Calculated properties

Calculations on a Ca-on-Zr substitution adjacent to a Cl-on-O substitution in baddeleyite (zirconium(IV) oxide) (global-minimum configuration found for each charge state) with DD-r²SCAN (remark: not checked against measurements) yield a defect relaxation volume in charge state -2 at EF = E_VBM of 13.6 Å³ and a relaxation volume ΔV_rel of the -2 charge state, Fermi energy at the conduction band edge of 13.0 Å³.
Calculations on a shorted capacitor of polar (Pca21) Hf0.5Zr0.5O2 (001) between O-ended RuO2(100) electrodes (10 cation planes thick, ordered alloy, rutile RuO2 strained to fit the film, abrupt single-domain model, polarization counted from cubic fluorite, at the interface that the polarization points toward) with r²SCAN+rVV10 (remark: not checked against measurements; the film reconstructed here) yield a film–electrode spacing, measured from the outermost cations to the first electrode plane of 1.48 angstrom, an out-of-plane buckling of the electrode's atomic layer adjacent to the film of 0.53 angstrom, a total Bader charge in the interface-side half of the electrode slab of -2.38 e/nm², an average atoms-in-molecules (AIM) charge q(O) of the film's outermost oxygen of -1.15 e and a maximum O–cation rumpling at the film's termination (positive for O outward) of 1.25 angstrom.
Calculations on the third transition state in the aqueous cleavage of the Ge-Ge bond of GeH2-Ge on an edge of a ten-atom cage cut from germanium and capped with H, as on a (100) face (a cluster model of germanium) by water (3 further explicit waters, in pure water, direct path with no adduct; at this point: H transfer) with B3LYP-D4/C-PCM yield a Ge-Ge bond distance (bond to the leaving group) of 4.161 angstrom and an unsigned wavenumber of the imaginary mode of 1417 cm⁻¹.
With r²SCAN+rVV10, we obtain for a single Ni adatom on Rh(110) (remark: this method missed its lab check on barriers; the slab's magnetism may be an artefact) an adatom migration barrier for hopping in the most favourable direction of 0.433 eV, a surface migration energy by the hopping mechanism, second easiest direction of 1.350 eV and a barrier for replacement of a surface-layer atom by the adatom (exchange process) of 0.692 eV.
Calculations on the overall reaction WBr5(g) + (5/3) (CH3)2NNH2(g) → W(s) + (5/3) CH3NCH2(g) + (5/6) N2(g) + 5 HBr(g) with rev-vdW-DF2 (remark: this method missed its lab check, putting depositions too far uphill) yield an E_elec(products) − E_elec(reactants) of 1.84 eV, a thermodynamic driving force as ΔG of reaction at 200 °C, each gas at 1 bar of -2.16 eV, a thermodynamic driving force as ΔG of reaction at 300 °C, each gas at 1 bar of -2.84 eV and a thermodynamic driving force as ΔG of reaction at 400 °C, each gas at 1 bar of -3.52 eV.
Calculations on a C atom (bonded to 3 H and Si; one of 3 alike) of intact adsorbed SiMe3Cl on bare alpha-Al2O3 (1-102) (adsorption density 0.82 nm⁻²) with HSE06 ΔSCF on r²SCAN+rVV10 geometries (remark: its lab check passed, but had no case like this; at best metastable, as a reacted form is lower) yield a C 1s BE (vs. E_vac of the adsorbate-free surface, one-point calibration to experiment) of 289.82 eV.
With r2SCAN, we obtain for oxygen vacancy near the a-HfO2/a-SiO2 interface (depth in a-HfO2 = 2.0 Å, relative to interface 1) (remark: one site in one model; shallow levels aren't counted; the defect moves or rebonds away from this site; a lower structure may be missing) an equilibrium trap charge state with EF at Ev of a-HfO2 of 2 e and a stable defect charge for the Fermi level at the bottom of the conduction band of amorphous HfO2 of -2 e.
With ωB97M-V//ωB97X-D3(BJ), we obtain for gaseous Fe(cod) (name: (1,5-cyclooctadiene)iron) (remark: not checked against measurements; spin-contaminated; a ground state's spin is unsure; more diffuse functions might bind the anion more) an electron affinity (adiabatic) of 0.08 eV.
Calculations on anatase TiO2:Er,F (1 Er replacing Ti, 1 F replacing O, 16-formula-unit cell) (most stable configuration found, fully relaxed cell, orthorhombic Pmm2, parent anatase axes with a ≤ b) with LDA (remark: the same calculation in PBEsol on the r2SCAN+rVV10 structure missed its lab check) yield an ion-clamped dielectric constant in the a direction of 6.34, a b-axis optical permittivity of 6.58 and an ε∞ along c of 5.96.
With r²SCAN+rVV10, we obtain for a Pd-on-As substitution in α-diarsenic tritelluride (space group C2/m, No. 12) (4i site, CN = 6 (Te), mean d = 2.87 Å) a closest palladium–tellurium distance, charge state +1 of 2.64 angstrom, an off-center distance of the Pd dopant, charge state +1 of 0.15 angstrom, a closest palladium–tellurium distance, charge state 0 of 2.63 angstrom and an off-center distance of the Pd dopant, charge state 0 of 0.13 angstrom.
With r2SCAN, we obtain for Al on Ga's site next to Sc on Ga's site in wurtzite GaN (space group P63mc) (charge 0, atom: N with 1 Al at 1.88 Å, 2 Ga at 1.94 Å and 1 Sc at 2.07 Å, 1.9 Å from the defect) a ground-state Bader charge of N of -1.86 e and a N Bader charge variation ΔQ with respect to the perfect lattice of -0.25 e.
With HSE06 at r²SCAN's lattice, we obtain for As on Ga's site next to C on As's site in zinc-blende GaAs (space group F-43m) (charge 0, C3v symmetry, local vibrational mode: the 2nd highest of 2) an ω_harm (64-site cell, 1 k-point) of 465 cm⁻¹.
Calculations on I bound to the Si vacancy in titanium disilicide (TiSi2) (space group Cmcm, No. 63) (lowest-energy Si site, I coordinated by 4 Ti and 8 Si) with r2SCAN yield a shortest I-Ti interatomic distance of 2.70 angstrom, a shortest I-Si interatomic distance of 2.73 angstrom and an I–vacancy distance (vacancy on the nearest ideal Si site) of 0.00 angstrom.
Calculations on Rh on Al's site in PtAl2 (space group Fm-3m) (rich limits set by the pure elements or spontaneous vacancies, ignoring other compounds) with RPBE on r²SCAN geometries (remark: not checked against measurements) yield a defect formation energy of dissolved Rh, Pt-rich chemical potentials, bulk Rh reference of -0.13 eV and a defect formation energy of dissolved Rh, Al-rich chemical potentials, bulk Rh reference of 1.19 eV.
Calculations on the reaction O-H* + InCl3 → O-InCl2* + HCl (first ligand exchange) on hydroxylated (111) surface of bixbyite-type In2O3, bearing 3.4 bridging OH groups per square nanometre (cell cross-section 1.78 nm² parallel to the surface) with r²SCAN+rVV10 (remark: not checked against measurements) yield an adsorption energy prior to reaction, negative for binding of -2.83 eV, a ΔE_rxn from the separated reactants to the separated products of -0.57 eV, an energy of the separated products relative to the separated reactants, at the best site found of -0.79 eV, a ΔE_rxn from the separated reactants to the adsorbed products, prior to desorption of -1.05 eV and a desorption energy of the gas-phase product of 0.48 eV.
With rev-vdW-DF2, we obtain for the band of the symmetric C-H stretch of CH3 bonded to C (one mode per cell) at the reacting site after the step O-H* + ZnEt2 → O-ZnEt* + C2H6 on amorphous InGaZnO4 slab bearing 6.9 OH per square nanometer of surface (cell covering 1.2 square nanometres) (remark: one small patch, and a learned potential made the glass; the product may have lower forms) an average length of the bonds undergoing the stretching vibration of 1.104 angstrom.
With rev-vdW-DF2, we obtain for the elementary step AlH(CH3)I* → Al(CH3)I* + H* on the Al/Cu-terminated η2-CuAl(001) surface, with cell axes ordered b < c < a (remark: this method puts whole depositions too far uphill) an energy change of the surface reaction, each species adsorbed on its own of 0.34 eV.
Calculations on cyclo[CH(SiCl3)CHCHCHCH] adsorbed on Mo/Si-terminated tetragonal MoSi2(110) with RPBE//rev-vdW-DF2 (remark: the same calculation in rev-vdW-DF2 missed its lab check; some starts fell apart, so it may be short-lived) yield an Ead (negative = bound) of -0.31 eV and an E_f (vs. HCl(g), SiH4(g), CH4(g), H2(g)) of 4.21 eV.
With r2SCAN, we obtain for an In atom (bonded to 6 O at 2.10 to 2.48 Å) in a-In–Ga–Zn–O with cation ratio In:Ga:Zn = 4:1:1 (melt-quench model no. 5, without defects) (remark: such values missed their lab check, which had only other elements; a learned potential made the glass; the sign means little, as η is near 1) a nuclear quadrupole interaction constant C_Q(¹¹⁵In) of 178 MHz and a ηQ of 0.99.
Calculations on thermal atomic layer deposition of Mo on Mo(111) from MoO2Br2 and Al(CH3)3, with MoO2Br2 dosed first (doses: 10 Pa for 2 s then 100 Pa for 10 s, with 5 s purges) with a mean-field microkinetic model on rev-vdW-DF2 (worse than guessing on published processes) (remark: this model missed its lab check; a real surface may go on oxidising; saturation is unsure, as dense layers rebuild the surface; no growth of Mo, with solid Al2O3 favoured; that may be false, as this functional puts deposition too far uphill; a gap in growth may be false, as a full layer can jam in the model) yield a net growth per cycle (GPC) of Mo at 400 °C of 0.00 atoms/nm².
Calculations on a Zn atom (neighbours O at 1.94, 2.01, 2.04 and 2.07 Å; nearest metal Zn at 2.89 Å; 5.28 Å from the defect) at an O vacancy (charge +1; the missing O was bonded to 2 Ga and 1 Zn; nearest metals Ga at 1.9 Å, Zn at 2.3 Å, Ga at 2.4 Å, Zn at 3.1 Å and Ga at 3.5 Å) in a-In–Ga–Zn–O with cation ratio In:Ga:Zn = 1:1:2 with LAK on r²SCAN geometries (remark: a learned potential made the glass; this form is never the stable one in HSE06) yield a s-projected atomic spin population (PAW sphere) of 0.006 electrons, a l = 1 projected spin population in the atom's PAW augmentation sphere of 0.004 electrons and a spin-up minus spin-down d occupation in the atom's PAW sphere of 0.002 electrons.
Calculations on an O atom (neighbours Ga at 1.87 Å (which has 4 O), Ga at 1.88 Å (4 O), Ga at 1.97 Å (4 O)) in amorphous In-Ga oxide (In:Ga = 1:2) (defect-free, quenched sample 8, 1 eV broadening, energy scale calibrated to ZnO's measured peak) with r²SCAN with half a core hole (remark: not checked against measurements; a learned potential made the glass) yield an O K-edge XAS peak cross-section (1st of 2 peaks) of 1.62 Mb and an O K-edge absorption cross section at the 2nd of 2 peaks of 0.47 Mb.
With ωB97M-V//ωB97X-D3(BJ), we obtain for the gas-phase dissociation WO2(OtBu)2 → WO(OtBu)2 + O (remark: not checked against measurements) a BDE at 0 K of 6.80 eV.
With DD-PBE0 on HSE06 geometries, we obtain for an Al-on-Hf substitution adjacent to a La-on-Hf substitution in monoclinic hafnium(IV) oxide (space group P21/c, No. 14) (charge -1, spin 1/2, about C1 symmetry, nucleus: Al with 6 O at 1.85 to 2.22 Å, part of the defect, 1.87 Å from the atom with the most spin) (remark: this charge is never the stable one; the isotropic part lacks core polarization) an isotropic ²⁷Al HFCC of -11.8 MHz and an axial part b of the aluminum-27 hyperfine interaction (A∥ = A_iso + 2b) of 0.84 MHz.
With transition-state theory on HSE06-D3(BJ)//r²SCAN+rVV10, we obtain for the etch step (*GeH)(*Si)2Si(OH) + HF(g) + H2O(g) → (*Si)2SiF(OH) + *GeH2 + H2O(g) (HF breaking the Si-Ge dimer bond, with H2O as the proton's relay) on Si0.5Ge0.5(100) with each Si–Ge dimer capped by OH at Si and H at Ge, alternating sides along the row (attack on the 2.47 Å bond of Si, initial distances to O, Si, Si and Ge of 1.66, 2.35, 2.36 and 2.47 Å respectively, 1.22 nm² slab cell) (remark: r2SCAN+rVV10 missed its lab check on barriers; one random arrangement of the alloy) a common logarithm of the rate coefficient in s⁻¹ for crossing the barrier from the adsorbed state at 25 °C of -4.3, a common logarithm of the rate coefficient in s⁻¹ for crossing the barrier from the adsorbed state at 250 °C of 2.1 and a common logarithm of the rate coefficient in s⁻¹ for crossing the barrier from the adsorbed state at 600 °C of 5.4.
With HSE06, we obtain for an O vacancy in the near-interface region of crystalline monoclinic ZrO2(001) on amorphous SiO2 (m-ZrO2, 1.8 Å from interface 2, 3×Zr coordination) (remark: one site in one model) a net spin moment of the cell at charge -2 of 0.00 Bohr magnetons and a nearest Zr–Zr spacing across the vacancy for q = -2 of 3.22 angstrom.
With HSE06, we obtain for a Sc-on-Hf substitution adjacent to a Sr-on-Hf substitution in ordered Hf0.5Zr0.5O2 (space group Pc, No. 7) (polar orthorhombic phase, Hf and Zr in alternate (001) planes, charge 0, spin 1/2, about C1 symmetry, nucleus: Sc with 7 O at 2.02 to 2.27 Å, part of the defect, 3.75 Å from the atom with the most spin) (remark: transition-metal guests' couplings missed their lab check; a lower, rearranged state exists) an isotropic ⁴⁵Sc hyperfine coupling constant A_iso of -0.01 MHz and a ⁴⁵Sc dipolar hyperfine coupling constant T (A∥ = a_iso + 2T) of 0.26 MHz.
With LAK on r²SCAN geometries, we obtain for an In atom (bonded to 5 O; 3.59 Å from the defect) at an O vacancy with one H 2.7 Å away (charge -1; as H on metal; the missing O was bonded to 1 In and 3 Zn; the metals nearest to the vacant site are Zn at 1.6 Å, Zn at 1.8 Å, In at 2.0 Å, Zn at 2.2 Å and Zn at 3.1 Å) in a-In–Ga–Zn–O with cation ratio In:Ga:Zn = 5:1:6 (remark: such values missed their lab check, which had only other elements; a learned potential made the glass; it may ionize in a larger cell; metals trap two of the electrons, and in HSE06 such forms are almost never as stable as charge +1) a nuclear quadrupole interaction constant C_Q(¹¹⁵In) of -208 MHz.
With HSE06-D3(BJ)//r²SCAN+rVV10, we obtain for the etch reaction PdCl2(s) + 2 PEt3(g) → PdCl2(PEt3)2(g) of PdCl2 in its bulk form (space group Pnnm) (remark: only r2SCAN+rVV10 has a lab check's verdict) an overall reaction energy per atom removed of -2.32 eV.
Calculations on an In atom (bonded to 5 O; 3.98 Å from the defect) at an O vacancy (charge +2; the missing O was bonded to 1 In and 2 Ga; nearest metals Ga at 2.0 Å, In at 2.0 Å, Ga at 3.0 Å, Ga at 3.1 Å and Ga at 3.5 Å) in a-In–Ga–Zn–O with cation ratio In:Ga:Zn = 2:3:1 with r2SCAN (remark: not checked against measurements; a learned potential made the glass; without the cell's charged background, about 0.2 eV higher per unit of positive charge; with the core hole its sign may differ) yield an In 1s binding energy shift without final-state effects, relative to the In average in the defect-free film of 0.23 eV and an In 1s binding energy shift without final-state effects, relative to the same atom in the absence of the defect of 0.27 eV.
Calculations on a Ga atom (with a share of the trapped electrons; neighbours O at 1.90, 1.91 and 2.09 Å; nearest metal Zn at 2.52 Å; 1.62 Å from the defect) at an O vacancy (charge 0; the missing O was bonded to 2 Ga and 1 Zn; nearest metals Zn at 1.5 Å, Ga at 1.6 Å, Ga at 2.5 Å, Zn at 3.0 Å and Ga at 3.3 Å) in amorphous Ga-Zn oxide (Ga:Zn = 1:1) with HSE06 ΔSCF on r²SCAN geometries (remark: not checked against measurements; a learned potential made the glass) yield an EB(Ga 2p) − ⟨EB(Ga 2p, defect-free film)⟩ of -0.34 eV.
Calculations on the reaction of SiBr4 with CH3CH(CH3)OH to form SiBr3OCH(CH3)2 and HBr in the gas phase with ωB97X-D3(BJ) yield a length of the new silicon–oxygen bond in the first reaction product of 1.61 angstrom, a MBO(Si–O) for the new bond in the first product of 1.32, a Hirshfeld partial charge on the Si atom of the first product of 0.34 e, a newly formed H–Br bond distance in product 2 of 1.42 angstrom and a Mayer's bond order for the new hydrogen-bromine bond in the second-listed product of 0.99.